Crystal, Space group, Theory, Bulk modulus [GPa]
orthorhombic MgAu2In2, Pmmn, DFT (r2SCAN), 80